Calculations on the Ni-Cu compound Ni$_3$Cu$_4$ (C2/m, no. 12) with r2SCAN yield a density of states N(E) averaged over approximately E$_F$ ± 0.2 eV of 0.730 states/eV per atom, a spin polarization near the Fermi level of -48.95 % and a maximum spin magnetic moment on a single atom of 0.503 μ_B.